When Y4Co4InGa (space group C2) (spins ferromagnetic) is calculated with r²SCAN, the net magnetic moment μ is 0.19 μB per atom.

We ran PBEsol on Pd5Fe2 (space group Immm, no. 71) (at the lattice parameters of Fe2Co5) and found that its net magnetic moment μ is 0.90 μB per atom.

We ran PBEsol on MnNi2 (space group C2/m) (+0.75% uniaxial strain along [010]) and found that its net magnetic moment μ is 0.00 μB per atom.

We ran LDA (VWN) on Al6CrHf (space group P4/mmm, no. 123) and found that its net magnetic moment μ is 0.17 μB per atom.

We ran PBEsol on La6IrO12 (space group R-3) (+3% biaxial strain in the (0001) plane) and found that its net magnetic moment μ is 0.16 μB per atom.

When Fe3MoB4 (space group Cc, no. 9) is calculated with r²SCAN, the net magnetic moment μ is 0.85 μB per atom.

When Cs2IrF6 (space group Fm-3m) (+3% biaxial strain in the (111) plane) is calculated with AM05, the net magnetic moment μ is 0.11 μB per atom.

When Ba2UCoO6 (space group Fm-3m) is calculated with PBEsol+U, the net magnetic moment μ is 0.30 μB per atom.

We ran LDA on Fe2NbTiTa4 (space group P4/mmm, no. 123) and found that its net magnetic moment μ is 0.07 μB per atom.

We ran HSE06 on CuMn5Ge2 (space group Amm2, no. 38) (-3% [010] uniaxial strain, lateral dimensions fixed) and found that its net magnetic moment μ is 2.38 μB per atom.

We ran PBEsol+SOC on Mg2Mn2S3Te (space group R3m) and found that its net magnetic moment μ is 1.25 μB per atom.

We ran r²SCAN on Pb3Fe2Mn (space group Cmmm, no. 65) and found that its net magnetic moment μ is 1.49 μB per atom.

We ran WC on VLuAsO (space group Pmma, no. 51) and found that its net magnetic moment μ is 0.00 μB per atom.

We ran PBEsol on Pd3Pt4Mn (space group I4/mmm, no. 139) and found that its net magnetic moment μ is 0.58 μB per atom.

We ran optB88-vdW on MoRb2OCl5 (space group I4mm, no. 107) and found that its net magnetic moment μ is 0.11 μB per atom.

When Ni3Cd (space group I4/mmm) is calculated with PBEsol, the net magnetic moment μ is 0.24 μB per atom.